Computed values

Within r²SCAN+rVV10, the band of the bend of OH bonded to Si (the lower in wavenumber of 2 such; one mode per cell) at the reacting site before the step O-Ru(C5H5)* + H2O + H2O → O-Ru(OH)* + CpH + H2O (earlier: RuCp2 binds at O-H and loses Cp as CpH) on Q³ α-cristobalite SiO<sub>2</sub>(101) surface (4.9 SiOH nm⁻²) (A<sub>cell</sub> = 1.6 nm²) (remark: not checked against measurements) is found to have an I<sub>IR</sub> per cell (E ⊥ surface) of 2.2 km/mol.

Within PBEsol, the band of the antisymmetric Al-F stretch of F bonded to two Al (mixed with the Al-F stretch of F bonded to two Al; the higher in wavenumber of 2 such; 2 modes per cell) on fluorinated α-Al2O3(0001), with 15.3 bridging F per nm² (A<sub>cell</sub> = 1.4 nm²) (remark: not checked against measurements) is found to have an I<sub>IR</sub> per cell (E ⊥ surface) of 57 km/mol.

Within rev-vdW-DF2, the band of the Se-H stretch of weakly hydrogen-bonded SeH bonded to Si (one mode per cell) at the reacting site after the step H2Se(g) → SeH* + H* (at the two atoms of one dimer (bare Si and bare Si)) on otherwise Cl-passivated Si(001)-(2×1) surface (A<sub>cell</sub> = 2.4 nm²) (remark: not checked against measurements; the product may have lower forms) is found to have an I<sub>IR</sub> per cell (E ⊥ surface) of 0.1 km/mol.

Within PBEsol, the band of the Mo-Cl stretch of Cl bonded to Mo (mixed with the In-O stretch of OH bonded to Ga and In; one mode per cell) at the reacting site before the step O-MoO2Cl* + H2O → O-MoO2(OH)* + HCl (earlier: MoO2Cl2 binds at O-H and loses Cl as HCl) on amorphous InGaZnO<sub>4</sub> surface model (OH coverage = 6.9 nm⁻²) (A<sub>cell</sub> = 1.2 nm²) (remark: not checked against measurements; one small patch, and a learned potential made the glass; less sure, as it couples to atoms that were held; rough, from few k-points) is found to have a total in-plane IR intensity per cell (both components added) of 11 km/mol.

Within PBEsol, the band of the rock of CH3 bonded to N (the highest in wavenumber of 3 such; 2 modes per cell) at the reacting site after the step SiMe2(NMe2)2 → SiMe2(NMe2)* + NMe2* on clean monoclinic HfO<sub>2</sub>(-111) surface (A<sub>cell</sub> = 1.3 nm²) (remark: not checked against measurements; the product may have lower forms) is found to have an I<sub>IR</sub> per cell (E ⊥ surface) of 34 km/mol.

The band of the antisymmetric N-C stretch of CH3 bonded to N (one mode per cell) at the reacting site after the step N-H* + Mo(NtBu)2(NMe2)2 → N-Mo(NtBu)2(NMe2)* + HNMe2 on β-Si3N4(0001) with 6.0 NH2 and 6.0 NH per nm² (1.5 nm² cell) was studied in r²SCAN+rVV10 (remark: not checked against measurements; the product may have lower forms), where its I<sub>IR</sub> per cell (E ⊥ surface) equals 0.3 km/mol.

Within PBEsol, the band of the antisymmetric C-H stretch of CH3 bonded to Si (6 modes per cell) at the reacting site after the step Ge-H* + SiMe3(NMe2) → Ge-SiMe3* + HNMe2 on hydrogen-terminated germanium (111) with one hydrogen atom on every surface atom (A<sub>cell</sub> = 1.2 nm²) (remark: not checked against measurements; the product may have lower forms) is found to have an I<sub>IR</sub> per cell (E ⊥ surface) of 8.3 km/mol.

Within rev-vdW-DF2, the band of the Ti-Cl stretch of Cl bonded to Mo and Ti (one mode per cell) at the reacting site after the step TiCl3* → TiCl2* + Cl* (earlier: TiCl4 dissociates at its bond to Cl) on bare Mo(110) (1.1 nm² cell) (remark: not checked against measurements; the product may have lower forms) is found to have an I<sub>IR</sub> per cell (E ⊥ surface) of 1.7 km/mol.

The band of the in-plane vibration of H bonded to three Ru (the lower in wavenumber of 2 such; one mode per cell) at the reacting site after the step Pt(MeCp)Me3 → C9H15Pt* + H* (Pt(MeCp)Me3 dissociates at a C-H bond of the ring's methyl) on Ru(0001) surface with a (2×2) overlayer of O in hcp hollows at 0.25 ML coverage (A<sub>cell</sub> = 1.0 nm²) was studied in r²SCAN+rVV10 (remark: not checked against measurements; the product may have lower forms), where its I<sub>IR</sub> per cell (E ⊥ surface) equals 0.4 km/mol.